Simulation summary

When InYN2 [P4/nmm, tetragonal] is calculated with SevenNet-0 (machine-learned potential), the volume is 13.9 Å³ per atom.